Within DFT-PBEsol, Hf₄BNS₂ (P-3m1) (with the lattice vectors of Ti₄BNS₂) (remark: doubtful: the result may have an error that comes from the set-up or the analysis) is found to have an average first-shell bond length around the Hf site of 2.270 Å.